{"formula": "gaseous W(CO)2⁻", "case": "doublet, anion of: dicarbonyltungsten", "xc": "ωB97M-V//ωB97X-D3(BJ)", "remark": "spin-contaminated", "electronic energy of the quartet relative to the doublet [eV]": 0.32}